optB88-vdW//rev-vdW-DF2 predicts that *CH2CHCHO → *CHCHCHO + *H over Cu(111) (remark: not checked against measurements) has a reaction energy (each species adsorbed separately) of 0.58 eV. r²SCAN predicts that w-GaN ((0001) layer under equibiaxial strain of -1%, domain-wall-free polarity inversion through the h-BN-like layered structure) has a spontaneous polarization (half the charge switched along c) of 137.6 μC/cm². r²SCAN predicts that the N–N complex (N_O–N_O) in monoclinic HfO2 (defect charge +1, O site with CN = 3, C1 point symmetry) has a bond length N-N (at the defect) of 1.370 Å and a net spin moment of 1 μB. ωB97M-V/SMD//B3LYP-D4 with no outer waters predicts that aqueous [PtCl(H2O)3]⁺ (square planar, singlet) has a Wiberg bond order from Pt to Cl of 0.59, a lowest Wiberg bond order from Pt to water of 0.28 and a highest Wiberg bond order from Pt to water of 0.37. RPBE//r²SCAN+rVV10 gives the etch reaction YF3(s) + PMe3(g) → YF3(PMe3)(g) of YF3 (bulk) (space group Pnma) (remark: only r2SCAN+rVV10 has a lab check's verdict) an overall reaction energy per atom removed of 1.66 eV. ωB97X-D3(BJ) gives gaseous Ru(EtCp)(CO)2 (name: dicarbonyl(ethylcyclopentadienyl)ruthenium) a shortest Ru-C distance (center to ligand) of 1.881 Å, a longest Ru-C distance (center to ligand) of 2.276 Å, a C-Ru-C angle of 93 degrees, a smallest C-Ru-EtCp angle of 128 degrees and a largest C-Ru-EtCp angle of 130 degrees. rev-vdW-DF2 gives CH3CNHCH on Ru(10-15) (remark: some starts fell apart, so it may be short-lived) a net Bader charge on the adsorbate of -0.46 e, a work function change on adsorption (one adsorbate per 1.35 nm²) of -0.53 eV and a highest harmonic wavenumber of the adsorbate of 3340 cm-1. r²SCAN (VASP) gives As substituting for P at an intrinsic stacking fault (ISF) on (111) in GaP (space group F-43m, #216) (charge state 0) (remark: not checked against measurements; no larger than its uncertainty) a change in the fault energy per 1% of sites (of the P sites, estimated for a dilute random solution) of 0.0 mJ/m². HSE06 ΔSCF on r²SCAN geometries predicts that an O atom (neighbours Ga at 2.03 Å (which has 5 O), Zn at 2.07 Å (4 O), In at 2.13 Å (6 O), In at 2.25 Å (5 O); 2.52 Å from the defect) at an O vacancy holding two H (charge 0; as two H on metals; the missing O was bonded to 2 In and 1 Ga; nearest metals Ga at 1.8 Å, In at 2.1 Å, Zn at 3.0 Å, In at 3.2 Å and Zn at 3.4 Å) in amorphous phase of In-Ga-Zn-O with 5:1:6 cation stoichiometry (remark: not checked against measurements; a learned potential made the glass; includes a lasting rearrangement of the glass) has a core-level O 1s binding-energy shift (relative to its element's mean in the defect-free film) of -0.48 eV. PBEsol on HSE06 geometries predicts that a vacancy of Si next to interstitial H in diamond cubic Si (space group Fd-3m) (charge 0, spin 1/2, about Cs symmetry, nucleus: Si with 4 Si at 2.35 to 2.36 Å, 5.89 Å from the atom with the most spin) (remark: the isotropic part lacks core polarization) has an isotropic ²⁹Si hyperfine coupling a of -14.3 MHz and an axial ²⁹Si hyperfine coupling b (A∥ = a + 2b) of -1.81 MHz. r²SCAN+rVV10 predicts that Co(CO)3(NO) adsorbed on bare Rh(111) (coverage 1.01 per nm², intact) (remark: at best metastable, as a reacted form is lower in r2SCAN+rVV10) has a shortest bond from adsorbate C to surface Rh of 1.89 Å, a largest change in Co-C bond length on adsorption of 0.253 Å, a largest change in C-O bond length on adsorption of 0.027 Å and a largest change in Co-N bond length on adsorption of -0.019 Å. rev-vdW-DF2 gives the reaction Ti(N(CH3)2)2(NH2)* → Ti(HN(CH3)2)(N(CH3)2)(NH)* on N/Ti-terminated TiN(100) (remark: this method missed its lab check) an activation barrier from the adsorbed reactant of 1.47 eV. r²SCAN+rVV10 predicts that Ir_2 on clean NiAl(110) (most stable structure located, not reacted with the substrate) (remark: this method missed its lab check) has a binding energy per atom against isolated adatoms (positive if bound) of 0.22 eV, an energy to detach one atom as an isolated adatom of 0.44 eV, an energy per atom relative to the bulk metal of 1.66 eV and a binding energy per atom against free atoms (positive if bound) of 5.92 eV. LDA predicts that zinc blende Al0.83Sc0.17N with In on 2.08% of the cation sites (stress-free, one quasi-random Al39Sc8InN48 cell) (remark: not checked against measurements) has an energy relative to the wurtzite phase of 66.9 meV per formula unit. LAK on r²SCAN geometries gives an O atom (bonded to 2 In and 2 Ga; to 2 In and 1 Ga without the defect; 3.14 Å from the defect) at an O vacancy holding one H (charge -1; as H on metal; the missing O was bonded to 2 In, 1 Ga and 1 Zn; nearest metals Ga at 2.1 Å, In at 2.1 Å, Zn at 2.4 Å, In at 2.5 Å and In at 3.6 Å) in amorphous phase of In-Ga-Zn-O with 3:2:1 cation stoichiometry (remark: such values missed their lab check; a learned potential made the glass; metals trap two of the electrons, and in HSE06 such forms are almost never as stable as charge +1; includes a lasting rearrangement of the glass) a quadrupole coupling C_Q of ¹⁷O of 3.14 MHz. ωB97M-V//ωB97X-D3(BJ) gives gaseous Fe(CO)3(NH3)⁺ (quartet, cation of: amminetricarbonyliron) (remark: a ground state's spin is unsure) an electronic energy of the doublet relative to the quartet of 0.22 eV. PBEsol ΔSCF on r²SCAN geometries gives a substitutional O impurity at the Se site (O_Se) in 2H-WSe2 (2H polytype, at the measured lattice, charge 0, atom: W with 1 O at 2.08 Å and 5 Se at 2.52 to 2.54 Å, 2.1 Å from the defect) (remark: such values missed their lab check, which had only other elements) a core-level W 4f binding-energy shift (relative to the perfect crystal) of 0.27 eV. r²SCAN+rVV10 predicts that a single Ca atom on free-standing graphene with a three-atom vacancy (at the first-order saddle point of the penetration path) has a distance from the sheet's mid-plane of 0.21 Å, a Bader charge of Ca of 1.45 e, a Hirshfeld moment of Ca of 0.00 μB, a net spin moment of 0 μB, a shortest Ca-C distance of 2.17 Å and a deformation energy of the sheet of 2.71 eV. r²SCAN predicts that the fcc Cu(111) / 7 atomic planes of Ta-terminated WC-type TaN(0001) / fcc Cu(111) junction (bottom/middle/top, surface cell ratio 4:3:4, ε_max = 0.4%, in-plane rotation of close-packed rows between adjacent crystals 30° (lower interface), 30° (upper interface), twin-related leads) (remark: an idealized interface) has an interlayer spacing (between the TaN and the upper Cu) of 2.30 Å, a shortest N-Cu distance (between the TaN and the upper Cu) of 3.83 Å and a shortest Ta-Cu distance (between the TaN and the upper Cu) of 2.54 Å. r²SCAN gives the 99 O atoms in amorphous phase of In-Ga-Zn-O with 2:1:1 cation stoichiometry (non-defective cell, melt-quench realization 2) (remark: not checked against measurements; a learned potential made the glass) a standard deviation over atoms of the initial-state O 1s shift of 0.35 eV, a lowest initial-state O 1s binding-energy shift (relative to their mean) of -0.84 eV and a highest initial-state O 1s binding-energy shift (relative to their mean) of 1.22 eV. transition-state theory on ωB97M(2)//PBE0-D3(BJ) gives the gas-phase reaction SiMe(OMe)3 + H2O → Si(OH)(OMe)3 + CH4 (remark: not checked against measurements; the barrier from the reactants' complex may be much higher) a log10 of the rate per molecule in s⁻¹ under 100 Pa of the co-reactant (200 °C) of -18.2, a log10 of the rate per molecule in s⁻¹ under 100 Pa of the co-reactant (300 °C) of -14.8 and a log10 of the rate per molecule in s⁻¹ under 100 Pa of the co-reactant (400 °C) of -12.3. B2GP-PLYP-D3(BJ)//ωB97X-D3(BJ) gives the gas-phase ion-pair formation e⁻ + GeMeCl → GeCl⁺ + CH3⁻ + e⁻ (remark: not checked against measurements) a thermochemical threshold energy at 0 K of 10.05 eV. r²SCAN+rVV10 predicts that the perovskite compound CaTiO3 ((111) epilayer, 0% equibiaxial strain, Pnma) (remark: not checked against measurements; its symmetry isn't settled) has an effective coordination number of Ti of 6, a largest displacement of Ti from its ideal site of 0.00 Å and a largest displacement of O from its ideal site of 0.43 Å. r²SCAN+rVV10 predicts that antipolar orthorhombic ZrO2 (Pbca) with 12.5 cat.% Y, 6.25 cat.% Ti and charge-compensating oxygen vacancies (3.12% of O sites) (fully relaxed, single Zr26Y4Ti2O62 SQS) has a volume per cation site of 34.16 Å³.